Formula	Symmetry	System	Theory	Remark	Substitution energy E$_{sub}$ [eV]
Mg2ZrTiN4	P2/m	C substituting for N (next to 3 Mg, 1 Ti and 2 Zr), 1 in 16	BEEF-vdW	-	3.54
Ca2Cu3Ge	P63/mmc	Sn substituting for Ge, 1 in 6	PET-MAD-S 1.6 (machine-learned potential)	-	0.19
Na2Te2O7	Imma	Ag substituting for Na (site 1 of 2), 1 in 8	MACE-MPA-0+D3(BJ) (machine-learned potential)	-	3.33
monoclinic Zn$_{3}$Al$_{2}$Zr$_{3}$N$_{8}$	Cm, No. 8	C on the N site (site 5 of 6), on 1 of 16 sublattice sites	DFT-r2SCAN	-	3.59
orthorhombic Ta$_{2}$NbWSe$_{8}$	Pmm2, No. 25	N on the Se site (next to 1 Ta and 2 W), on 1 of 16 sublattice sites	r2SCAN-L	doubtful: it includes the strain energy of another functional's geometry	0.89
tetragonal Sr$_{3}$Ir$_{4}$Ga$_{4}$	I$\bar{4}$2m, No. 121	Sn on the Ga site, on 1 of 12 sublattice sites	DFT-r2SCAN	-	0.26
stannite Cu$_{2}$CdGeSe$_{4}$	I$\bar{4}$2m, No. 121	Ru on the Cd site, on 1 of 4 sublattice sites	DFT-PBEsol	-	2.16
tetragonal Y$_{2}$Sc$_{2}$CSb$_{2}$	I4/mmm, No. 139	Bi on the Sb site, on 1 of 10 sublattice sites	BEEF-vdW	doubtful: it includes the strain energy of another functional's geometry	0.66
trigonal Ga$_{2}$B$_{4}$As$_{3}$Sb$_{3}$	P3m1, No. 156	Be on the B site (site 3 of 4), on 1 of 12 sublattice sites	DFT-r2SCAN	doubtful	-0.12
hexagonal ZrPtGa	P$\bar{6}$2c, No. 190	Hf on the Zr site, on 1 of 12 sublattice sites	DFT-HSE06	-	0.11
Sn2TiO4	P42/mbc	Pd substituting for Sn, 1 in 8	DFT-PBEsol	-	2.42
CsCl-type RhAl	-	Bi on the Al site, on 1 of 16 sublattice sites	DFT-PBEsol	-	4.62
tetragonal Nb$_{3}$Mn$_{2}$Ru	P4/mmm, No. 123	W on the Nb site (next to 8 Mn and 6 Nb), on 1 of 12 sublattice sites	PET-OMAD-S (machine-learned potential)	-	0.55
tetragonal Si$_{7}$C	I$\bar{4}$2m, No. 121	B on the C site, on 1 of 8 sublattice sites	DFT-PBEsol	-	0.19
orthorhombic AcScO$_{3}$	Imma, No. 74	Zr on the Ac site, on 1 of 8 sublattice sites	DFT-PBEsol	-	3.26
hexagonal Hf$_{2}$Ni$_{12}$P$_{7}$	P$\bar{6}$, No. 174	Zr on the Hf site (18-fold site), on 1 of 4 sublattice sites	DFT-HSE06	-	-0.44